Simulation summary

Calculations on the reaction Si-CH3 + NH3 → Si-NH2 + CH4 of one molecule with one Si-CH3 bond in porous organosilicate glass (SiCOH) with two methyl groups to three Si (modelled as Si27C18O45H54) (at one 1.84 Å bond picked as typical, with the attacked Si bonded to 3 O and 1 C, and the leaving C to 3 H and 1 Si at angles of 109°, 111° and 112° to the bond, in the product) with r²SCAN+rVV10 (remark: the glass is a bond-switching model) yield a d(Si–N) between the attacked atom and the N from the molecule of 1.70 Å.
With r²SCAN+rVV10, we obtain for the reaction Si-H + NH3 → Si-NH2 + H2 of one molecule with one Si-H bond in hydrogenated amorphous silicon carbonitride (SiCN:H) with 39% H (modelled as Si36N22C28H54) (at one 1.49 Å bond picked for a low transition state, with the attacked Si bonded to 1 H, 1 N and 2 C, and the leaving H to 1 Si, in the product) (remark: the glass is a bond-switching model) a d(Si–N) between the attacked atom and the N from the molecule of 1.72 Å.
With r²SCAN+rVV10, we obtain for the reaction Si-CH3 + NH3 → Si-NH2 + CH4 of one molecule with one Si-CH3 bond in amorphous SiC:H dielectric whose H atomic fraction is 42% (represented by Si$_{40}$C$_{44}$H$_{60}$) (at one 1.87 Å bond picked for a low transition state, with the attacked Si bonded to 1 H and 3 C, and the leaving C to 3 H and 1 Si at angles of 107°, 112° and 114° to the bond, in the product) (remark: the glass is a bond-switching model) a d(Si–N) between the attacked atom and the N from the molecule of 1.73 Å.
With r²SCAN+rVV10, we obtain for the reaction Si-OH + NH3 → Si-NH2 + H2O of one molecule with one Si-OH bond in amorphous Si$_{36}$O$_{75}$H$_{6}$ cell representing SiO$_{2}$ with one OH per six silicon atoms (at one 1.61 Å bond picked for a low transition state, with the attacked Si bonded to 4 O, and the leaving O to 1 H and 1 Si at an angle of 131° to the bond, in the product) (remark: the glass is a bond-switching model) a d(Si–N) between the attacked atom and the N from the molecule of 1.69 Å.